SrZnO2 (space group P3_121, #152) / rigid-ion Morse (force field) (remark: without LO-TO splitting) / maximum zone-center phonon frequency (no LO-TO splitting): 718 cm⁻¹
MgSc6In (space group P4/mmm, #123), cadmium-for-scandium substitution (next to 2 In, 2 Mg and 8 Sc), 1 out of 24 / mBEEF (remark: doubtful: it includes the strain energy of another functional's geometry) / substitution energy: -0.58 eV
gamma′-TaCo3, antimony-for-tantalum substitution, 25% Sb-doped / HSE12s / average DOS within approximately ±0.4 eV of the Fermi level: 0.327 states/eV per atom
KNa2P (space group Pmmn), (100) surface, 9.8 Å film / HSE06 / E_vac − E_CBM: 2.61 eV
NbRhCoGa (space group I-4m2) / MS-PBEl (remark: doubtful: it includes the strain energy of another functional's geometry) / formation energy per atom: -0.49 eV per atom
Ba2CdBi2(100) surface (space group Cmc2_1, #36), film 5.0 angstroms in thickness / HSE06 / calculated minimum direct band gap: 1.326 eV
Ti4MoCu3 (space group P4/mmm, #123), manganese-for-molybdenum substitution, 1 out of 4 / PBEsol / average DOS within approximately ±0.4 eV of the Fermi level: 1.064 states/eV per atom / DOS spin polarization near EF: 3.18 % / net spin magnetization integrated over the cell: 6.566 Bohr magnetons
TeP2O6Cl2 (space group P-3, #147) / HLE16 / average electronic part of the relative permittivity: 2.668 / long-wavelength index of refraction (isotropic average): 1.633 / signed birefringence (nε − nω): -0.045
AgBrCl (space group Cm, #8), sheet, 4L / rVV10 (remark: doubtful) / vacuum work function: 6.49 eV
Cr2As(100) surface (space group P4/nmm, #129), film 5.2 angstroms in thickness / r²SCAN / surface energy γ: 1.04 J/m2
Y2Pd6PS7 (space group R3, #146), two solute atoms far from each other / OFR2 (remark: doubtful: it includes the strain energy of another functional's geometry) / energy change ΔE on forming the pair from isolated defects: 0.002 eV
TaNb6Co6(10-11) surface (space group R-3m, #166), film 8.4 angstroms in thickness / PBEsol / average DOS within approximately ±0.2 eV of the Fermi level: 1.340 states/eV per atom
wurtzite-derived Zn3MoN4, silicon-for-nitrogen substitution (site 2 of 3), 1 out of 16 / r²SCAN+rVV10 / net spin magnetization integrated over the cell: 1 Bohr magnetons / maximum local spin moment: 0.178 Bohr magnetons
CoPt2Cu, (110) film, slab thickness of about 8 Å / r²SCAN / average DOS within approximately ±0.2 eV of the Fermi level: 0.753 states/eV per atom / DOS spin polarization near EF: -37.67 % / maximum local spin moment: 2.254 Bohr magnetons
LuO2 (space group C2/m, #12), calcium-for-lutetium substitution, 1 out of 8 / PBEsol / substitution energy: 3.27 eV
ZrTiO4 (space group C2/m, #12) / rigid-ion Morse (force field) / mean atomic volume: 13.0 Å³ per atom
MgZn4S4Te(11-20) surface (space group R3m, #160), film 7.9 angstroms in thickness / HSE06 / average nearest-neighbor distance: 2.331 Å / distance between the top and bottom atomic planes of the slab: 7.181 Å / shortest interatomic distance d_min: 2.256 Å
Hf2N2O(010) surface (space group P2_1/m, #11), film 5.1 angstroms in thickness / HISS (remark: doubtful: it includes the strain energy of another functional's geometry) / surface energy γ: 2.25 J/m2
Ti5Sn3 (space group P6_3/mcm, #193), tantalum-for-titanium substitution (15-fold site), 1 out of 20 / LDA (remark: doubtful: it includes the strain energy of another functional's geometry) / substitution energy: 0.82 eV
KBa2TlI6 (space group R3, #146), neutral iodine vacancy (site 1 of 2), 30 atoms per supercell / r²SCAN / average outward movement of the atoms coordinating the defect site: -0.271 Å / largest atomic shift in the host crystal: 0.988 Å
CuSO4 (space group Pnma, #62), neutral copper interstitial, 48 atoms per supercell / r²SCAN (remark: not the ground state) / calculated largest gap near EF: 2.708 eV / calculated energy gap between occupied and unoccupied states: 0.000 eV
HgMnF6 (space group R-3, #148), neutral manganese vacancy, 32-atom supercell, referenced to the pure elements / r²SCAN (remark: doubtful) / formation enthalpy: 15.19 eV
ScZrRu2 (space group Fm-3m), (110) surface, 4.5 Å film / PBEsol / surface energy γ: 2.19 J/m2
Pd4AgSn, (100) film, about 8 Å thick (on the ordered crystal's own axes), with Cu for the outermost Pd / PBEsol / vacuum work function: 4.47 eV
V2HfTa2C5 (space group R3m), neutral V vacancy (site 1 of 2), 40-atom cell / r²SCAN / average outward movement of the atoms coordinating the defect site: 0.039 Å / largest atomic shift in the host crystal: 0.108 Å
Mg6MnGa2(10-10) surface (space group P-62m, #189), film 13.9 angstroms in thickness / PBEsol (remark: not the ground state) / surface energy γ: 0.82 J/m2
YRu2CP(100) surface (space group Cmcm, #63), film 3.7 angstroms in thickness / SevenNet-l3i5 (machine-learned potential) / surface energy γ: 1.54 J/m2
PtPdSn4 (space group P4/mmm, #123), neutral palladium interstitial, 24-atom supercell, referenced to the pure elements / rev-vdW-DF2 (remark: doubtful: it includes the strain energy of another functional's geometry) / formation enthalpy: 0.93 eV
Zr2TiAl (space group Fm-3m), (110) surface, 9.5 Å film / PBEsol / surface energy γ: 1.74 J/m2
MoReSe4 (space group Cm, #8), sheet, 1 ML / rev-vdW-DF2 / vacuum work function: 4.59 eV
Hf3RhCu2, (110) film, about 9 Å thick ({110} on the underlying cubic axes), with Ni for the outermost Cu / PBEsol / vacuum work function: 4.05 eV
LaPtNi2Pd2 (space group Cmmm) / PBEsol / transverse acoustic velocity vT in polycrystalline form: 2.478 km s⁻¹ / θD from elastic constants: 325.3 K